Computed values

We ran PBEsol ΔSCF on r2SCAN+rVV10 geometries on a surface Al atom (bonded to 6 Ni and 4 Al, and to Br of the adsorbate; 0.1 Å below the adsorbate-free surface's top heavy atom; one of 2 alike) beside reacted Br2 (split into 2 × Br (on Al and Ni)) on bare, unpassivated (110) NiAl (coverage 1.08 × 10¹⁴ cm⁻²) (remark: its lab check passed, but had no case like this; other products may be lower) and found that its Al 2p3/2 core-level shift with respect to the substrate line is 0.36 eV.

We ran PBEsol ΔSCF on r2SCAN+rVV10 geometries on an Al atom (in C2H6Al; bonded to 2 C, and to Cl of the surface) of reacted AlMe3 (split into C2H6AlCl (with Cl from the slab, with no bond to the surface) and CH3 (on Si)) on Si(111) slab with every first-layer Si singly terminated by Cl (coverage 0.87 × 10¹⁴ cm⁻²) (remark: not checked against measurements; other products may be lower) and found that its XPS chemical shift of Al 2p3/2 with respect to Al bound to 3 C in gaseous trimethylaluminium is -0.19 eV.

When an Al atom (bonded to 3 Cl, and to 3 O of the surface) of intact adsorbed AlCl3 on clean α-Al2O3(0001) (coverage 0.73 × 10¹⁴ cm⁻²) is calculated with PBEsol ΔSCF on r2SCAN+rVV10 geometries (remark: its lab check passed, but had no case like this), the Al 2p3/2 core-level shift with respect to the substrate line is 1.90 eV.

When a surface Al atom (bonded to 6 Ru and 4 Al, and to Al of the adsorbate; 0.1 Å below the adsorbate-free surface's top heavy atom) beside intact adsorbed AlMe3 on bare, unpassivated (110) RuAl (coverage 1.00 × 10¹⁴ cm⁻²) is calculated with r2SCAN ΔSCF on r2SCAN+rVV10 geometries (remark: its lab check passed, but had no case like this), the Al 2p3/2 core-level shift with respect to the substrate line is 0.11 eV, the Al 2p3/2 CLS in the initial-state approximation, relative to the substrate peak is 0.27 eV and the Al 2p3/2 final-state shift vs. the substrate line is -0.16 eV.

We ran HSE06 ΔSCF on r2SCAN+rVV10 geometries on an Al atom (in AlClH2N; bonded to N and Cl, and to 2 N of the surface) of the adsorbed product of the step N-AlMeCl* + NH3 → N-AlCl(NH2)* + CH4 (earlier: AlMe2Cl monomer binds at N-H and loses Me as CH4) on (10-10)-oriented AlN whose outermost Al atoms each carry one NH2 and whose outermost N atoms each carry one H (coverage 1.08 × 10¹⁴ cm⁻²) (remark: not checked against measurements; the product may have lower forms) and found that its Al 2p3/2 CLS (reference: Al bonded to 2 C and Cl in AlMe2Cl gas) is -2.36 eV.

We ran HSE06 ΔSCF on r2SCAN+rVV10 geometries on an Al atom (in CH3AlCl; bonded to C and Cl, and to O of the surface) of reacted AlMe2Cl (split into CH3AlCl (on O) and CH3 (on Si)) on dehydrated amorphous SiO2 surface exposing strained silicon atoms and bearing 1.4 free OH groups per square nanometer (coverage 0.69 × 10¹⁴ cm⁻²) (remark: not checked against measurements; one small patch, and a learned potential made the glass; the surface is metastable, as it has a lower form; other products may be lower) and found that its Al 2p3/2 CLS (reference: Al bonded to 2 C and Cl in AlMe2Cl gas) is 0.47 eV.

We ran PBEsol ΔSCF on r2SCAN+rVV10 geometries on an Al atom (in C4H10Al; bonded to 2 C, and to 2 O of the surface) of the adsorbed product of the step O-H* + AlEt3 → O-AlEt2* + C2H6 on amorphous HfO2 with 6.7 OH per nm² (coverage 0.84 per nm²) (remark: not checked against measurements; one small patch, and a learned potential made the glass; the product may have lower forms) and found that its XPS chemical shift of Al 2p3/2 relative to aluminum bonded to 3 C in gaseous triethylaluminum (TEA) is -1.97 eV.

When an Al atom (in C3H8AlO2; bonded to 2 O, and to 2 O of the surface) of the adsorbed product of the step O-AlMe(OiPr)* + H2O → O-Al(OH)(OiPr)* + CH4 (earlier: AlMe2(OiPr) monomer binds at O-H and loses Me as CH4) on amorphous InGaZnO4 with 6.9 OH per nm² (coverage 0.86 per nm²) is calculated with r2SCAN ΔSCF on r2SCAN+rVV10 geometries (remark: not checked against measurements; one small patch, and a learned potential made the glass; the surface is metastable, as it has a lower form; the product may have lower forms), the Al 2p3/2 binding energy shift vs. gaseous dimethylaluminum isopropoxide (reference Al bonded to O and 2 C) is -0.82 eV, the initial-state part of the Al 2p3/2 shift (relative to Al bonded to O and 2 C in gaseous AlMe2(OiPr)) is 0.11 eV and the final-state (screening) part of the Al 2p3/2 shift (relative to Al bonded to O and 2 C in gaseous AlMe2(OiPr)) is -0.93 eV.

When an Al atom (bonded to H and 2 C) of gaseous hydridodimethylaluminium (AlHMe2) (isolated molecule) is calculated with PBEsol ΔSCF on r2SCAN+rVV10 geometries (remark: its lab check passed, but lacked some of these elements), the Al 2p3/2 BE shift from Al with 3 bonded Cl neighbors in AlCl3 vapor is -2.63 eV.

When an Al atom (bonded to 4 N; one of 2 alike) of gaseous tris(dimethylamido)aluminium dimer ([Al(NMe2)3]2) (single molecule in vacuum) is calculated with HSE06 ΔSCF on r2SCAN+rVV10 geometries (remark: its lab check passed, but lacked some of these elements), the Al 2p3/2 BE shift from Al with 3 bonded Cl neighbors in AlCl3 vapor is -4.32 eV.

When an Al atom (in C2H5Al; bonded to C, and to 3 Si and 3 Co of the surface) of reacted AlEt3 (split into C2H5Al (on Co and Si) and 2 × C2H5 (on Si)) on (111)-oriented CoSi2 with a bare surface ending in the atomic planes Si, Co, Si (coverage 0.91 × 10¹⁴ cm⁻²) is calculated with PBEsol ΔSCF on r2SCAN+rVV10 geometries (remark: not checked against measurements; other products may be lower), the core-level Al 2p3/2 binding-energy shift (relative to Al bonded to 3 C in gaseous AlEt3, after adding the adsorbate-free surface's work function) is -1.10 eV.